pristine Cu(100), surface Cu atom (bonded to 8 Cu, and to I of the adsorbate; 0.1 Å above the adsorbate-free surface's top heavy atom; one of 6 alike) beside reacted SiH2I2 (split into SiH2 (on Cu) and 2 × I (on Cu)), surface coverage 0.99 nm⁻² by RPBE ΔSCF on r2SCAN+rVV10 geometries (remark: its lab check passed, but had no case like this; other products may be lower) => core-level Cu 2p3/2 binding energy (from the Fermi level, calibrated to one measured line) 932.58 eV, core-level Cu 2p3/2 binding-energy shift (relative to the substrate's own line) -0.23 eV